| formula | symmetry | system | experiment | method | remark | result |
|---|---|---|---|---|---|---|
| infinite-layer CuCaO<sub>2</sub> | - | biaxial ε<sub>∥</sub> = +2%, (100) plane | - | PET-OMAD-S (machine-learned potential) | - | strain-induced change in total energy 5.948 meV atom⁻¹; average of the two in-plane principal stresses (tension taken as positive) 3.994 GPa |
| AlCuCoW | P4mm | - | - | DFT (PBEsol) | - | intrinsic resistivity at 300 K 17 μΩ-cm |
| Al<sub>3</sub>CdY<sub>3</sub>Ge<sub>2</sub> | P-62m | - | - | optB88-vdW | - | atomic volume 21 Å3/atom |
| TlPN<sub>2</sub> | Fd-3m | in the unit cell of CsPN<sub>2</sub> | - | HSE06 hybrid DFT | - | average nearest-neighbour interatomic distance 2.020 Å; avg. NN distance at the Tl site (20 neighbors) 3.204 Å |
| LaSbAs | P-6m2 | - | - | r2SCAN meta-GGA | - | crystal density 6.705 g/cm³; average nearest-neighbour interatomic distance 3.008 Å; lattice constant a 4.812 Å; c-axis lattice parameter 4.144 Å; avg. NN distance at the La site (12 neighbors) 3.466 Å |
| IrRuMoMg | F-43m | - | - | r2SCAN meta-GGA | without LO-TO splitting | top zone-centre optical mode 340 cm-1 |
| InHCl | I4/mmm | - | - | r2SCAN meta-GGA | - | theoretical smallest direct gap 3.192 eV |
| Zn<sub>3</sub>Mg<sub>3</sub>S<sub>4</sub>Se<sub>2</sub> | P3m1 | - | - | r2SCAN meta-GGA | doubtful | lattice thermal conductivity parallel to c (300 K) 6.085 W/(m·K) |
| Sr<sub>2</sub>As<sub>2</sub>O<sub>2</sub>Te<sub>2</sub>Se | C2/m | - | - | AK13 | doubtful | CBM effective mass 0.39 m_e |
| ZrS2 | R-3m | -1.5% biaxial strain in the (0001) plane | unstrained ZrS2 (phase not stated): band gap 1.68 eV (indirect) | vdW-DF2 | - | theoretical band gap 0.9 eV |
| Ag<sub>3</sub>Cs<sub>3</sub>P<sub>2</sub> | R-3m | - | - | BLYP | - | theoretical smallest direct gap 1.552 eV |
| InHS | P-1 | - | - | B3LYP | - | theoretical band gap 2.5 eV |